Simulation summary

Within r2SCAN+U with 3.5 eV on Fe, the (10-2) surface of Fe2O(BO3) (P21/c) (on: anion, u: Fe 3.5) is found to have an adsorption energy of atomic hydrogen on a surface anion of -1.57 eV.
Substitutional Ge on the Al site in orthorhombic Sr2Al2O5 (#46) was studied in the study of a defect (r2SCAN, against HSE06's band edges), where its defect formation energy (DFE) with E_F at the center of the band gap, under defect-favoring growth conditions equals 0.71 eV.
Within r2SCAN meta-GGA, cuspidine-type Gd4Ga2O9 is found to have a ρ_calc of 6.98 g/cm³, an E_compound − E_competing phases of 27 meV atom⁻¹ and a cohesive energy per atom of 6.35 eV/atom.
Within r2SCAN meta-GGA, FeV16Si7O56 (P-1) (remark: the magnetic order is undecided) is found to have a magnetic moment of 0.1 μ_B/atom.